Computed values

We ran the study of adsorption in HSE06+D4 (starting from r2SCAN's structures) on a (110)-oriented surface of Au3CsSi2 (Pmmn) and found that its adsorption energy of H by HSE06+D4 is -0.45 eV.